Within PBEsol at r2SCAN's lattice, a fluorine–carbon defect pair (F<sub>C</sub>–C<sub>Si</sub>) in 4H-silicon carbide (4H polytype, charge +3, Cs symmetry, local vibrational mode: the highest of 2) is found to have a harm. freq. of 1037 cm-1. gaseous GaFI⁻ (singlet, anion of: fluoroiodogallium) was studied in ωB97X-D3(BJ), where its ω<sub>harm</sub> (mode 1 of 3, numbered by increasing wavenumber) equals 108 cm-1, its ω<sub>harm</sub> (mode 2 of 3, numbered by increasing wavenumber) equals 165 cm-1 and its ω<sub>harm</sub> (mode 3 of 3, numbered by increasing wavenumber) equals 517 cm-1. The band of the umbrella of SiH3 bonded to N (mixed with the antisymmetric deformation of SiH3 bonded to N; one mode per cell) at the reacting site after the step N-H* + SiH3(NiPr2) → N-SiH3* + HNiPr2 on β-Si3N4(0001) with 6.0 NH2 and 6.0 NH per nm² (1.5 nm² cell) was studied in r2SCAN+rVV10 (remark: such values missed their lab check in r2SCAN+rVV10; the product may have lower forms), where its harm. freq. equals 1001 cm-1. gaseous MoOF2 (name: difluorooxomolybdenum) was studied in ωB97X-D3(BJ), where its ω<sub>harm</sub> (mode 1 of 6, numbered by increasing wavenumber) equals 151 cm-1, its ω<sub>harm</sub> (mode 2 of 6, numbered by increasing wavenumber) equals 168 cm-1, its ω<sub>harm</sub> (mode 3 of 6, numbered by increasing wavenumber) equals 212 cm-1, its ω<sub>harm</sub> (mode 4 of 6, numbered by increasing wavenumber) equals 658 cm-1, its ω<sub>harm</sub> (mode 5 of 6, numbered by increasing wavenumber) equals 669 cm-1 and its ω<sub>harm</sub> (mode 6 of 6, numbered by increasing wavenumber) equals 1103 cm-1. The band of the antisymmetric stretch of H bonded to two Si (one mode per cell) at the reacting site after the step Si2H5* → SiH* + SiH4(g) (at two bonded surface atoms (Si-Si2H5 and Si-H)) on (110)-oriented silicon with hydrogen surface termination outside the reaction site (slab model with a cell area of 1.3 nm²) was studied in rev-vdW-DF2 (remark: the product may have lower forms), where its harm. freq. equals 1288 cm-1. Within r2SCAN+rVV10, the band of the wag of CH2 bonded to two C (one mode per cell) at the reacting site after the step O-H* + Si(nPr)Cl3 → O-Si(nPr)Cl2* + HCl on a-SiO<sub>2</sub> surface at a coverage of 4.1 OH/nm² (slab model with a cell area of 1.5 nm²) (remark: such values missed their lab check in r2SCAN+rVV10; one small patch, and a learned potential made the glass; the product may have lower forms) is found to have a harm. freq. of 1357 cm-1. Within HSE06 at r2SCAN's lattice, a silicon–niobium defect pair (Si<sub>Zr</sub>–Nb<sub>Zr</sub>) in m-zirconia (charge -1, C1 symmetry, local vibrational mode: the 2nd highest of 2, mainly a stretch of O-Si) (remark: its lab check passed, but had no case like this) is found to have a harm. freq. of 869 cm-1. Within r2SCAN+rVV10, a gain peak (mostly the umbrella of CH3 bonded to C) in the infrared difference spectrum (after less before, reacting groups only, field normal to the surface, 20 cm-1 line width) of the step O-H* + Hf(NEtMe)4 → O-Hf(NEtMe)3* + HNEtMe on Ge(100)-(2×1), with one OH and one H on each dimer, and every OH on the same side of the row (1.3 nm² cell) (remark: the product may have lower forms) is found to have a harm. freq. of 1395 cm-1. Within HSE06 at r2SCAN's lattice, C on Al's site next to Zn on Al's site in alpha-Al2O3 in R-3c (charge +2, C1 symmetry, local vibrational mode: the 2nd highest of 3) (remark: its lab check passed, but had no case like this) is found to have a harm. freq. of 1422 cm-1. Within PBEsol at r2SCAN's lattice, a nitrogen–iron defect pair (N<sub>i</sub>–Fe<sub>Ga</sub>) in hexagonal gallium nitride (charge -1, Cs symmetry, local vibrational mode: the 3rd highest of 3, in a phonon gap) (remark: its lab check passed, but had no case like this) is found to have a harm. freq. of 454 cm-1. gaseous SiFClBr⁺ (singlet, cation of: bromochlorofluorosilyl radical) was studied in ωB97X-D3(BJ), where its ω<sub>harm</sub> (mode 1 of 6, numbered by increasing wavenumber) equals 162 cm-1, its ω<sub>harm</sub> (mode 2 of 6, numbered by increasing wavenumber) equals 243 cm-1, its ω<sub>harm</sub> (mode 3 of 6, numbered by increasing wavenumber) equals 265 cm-1, its ω<sub>harm</sub> (mode 4 of 6, numbered by increasing wavenumber) equals 448 cm-1, its ω<sub>harm</sub> (mode 5 of 6, numbered by increasing wavenumber) equals 751 cm-1 and its ω<sub>harm</sub> (mode 6 of 6, numbered by increasing wavenumber) equals 1058 cm-1. Within ωB97X-D3(BJ), gaseous Cr(OH) (name: hydroxochromium) is found to have an ω<sub>harm</sub> (mode 1 of 3, numbered by increasing wavenumber) of 587 cm-1, an ω<sub>harm</sub> (mode 2 of 3, numbered by increasing wavenumber) of 649 cm-1 and an ω<sub>harm</sub> (mode 3 of 3, numbered by increasing wavenumber) of 3912 cm-1. The band of the O-H stretch of OH bonded to two Hf (the highest in wavenumber of 3 such; one mode per cell) on a-HfO<sub>2</sub> surface at a coverage of 6.7 OH/nm² (slab model with a cell area of 1.2 nm²) was studied in GGA-PBEsol (remark: such values missed their lab check in r2SCAN+rVV10; one small patch, and a learned potential made the glass), where its harm. freq. equals 3751 cm-1. A hydrogen–fluorine defect pair (H<sub>i</sub>–F<sub>i</sub>) in bixbyite indium oxide in No. 206 (charge 0, C1 symmetry, local vibrational mode: the 3rd highest of 6, a bend or wag of H across its bond to O) was studied in r²SCAN, where its harm. freq. equals 946 cm-1 and its harmonic vibrational frequency with ¹⁸O substituted for ¹⁶O at an O site 0.98 Å from the defect H atom equals 944 cm-1. The band of the O-H stretch of weakly hydrogen-bonded OH bonded to three Mg (one mode per cell) at the reacting site after the step O-H* + MoO2Cl2 → O-MoO2Cl* + HCl on hydroxylated MgO(111), with 13.1 bridging OH per nm² (slab model with a cell area of 0.9 nm²) was studied in r2SCAN+rVV10 (remark: such values missed their lab check in r2SCAN+rVV10; the product may have lower forms), where its harm. freq. equals 3784 cm-1 and its harmonic frequency with H replaced by D equals 2756 cm-1. Within ωB97X-D3(BJ), gaseous BHBr (name: bromohydridoboron) is found to have an ω<sub>harm</sub> (mode 1 of 3, numbered by increasing wavenumber) of 734 cm-1, an ω<sub>harm</sub> (mode 2 of 3, numbered by increasing wavenumber) of 847 cm-1 and an ω<sub>harm</sub> (mode 3 of 3, numbered by increasing wavenumber) of 2660 cm-1. Hydrogen in an interstitial position in tungstenite (tungsten disulfide) in No. 194 (2H polytype, at the measured lattice, charge -1, Cs symmetry, local vibrational mode: the highest of 4, mainly a stretch of S-H) was studied in r²SCAN (remark: rough, as the stretch pulls hard on its neighbours), where its harm. freq. equals 1520 cm-1 and its ω<sub>harm</sub> (defect H → D) equals 1084 cm-1.